Computed values

CuIrBa2 [R3m, #160] / mBEEF / density of states within about 0.2 eV of the Fermi level: 0.479 states/eV per atom
CaLuS2 [P4/mmm] / PBEsol / density of states within about 0.2 eV of the Fermi level: 0.269 states/eV per atom / mean Fermi velocity: 8.406 10⁵ m/s / shear modulus (Hill average): 56.11 GPa / Young's modulus (Hill average): 138.5 GPa / elastic constant C11: 153.3 GPa / elastic constant C12: 84.69 GPa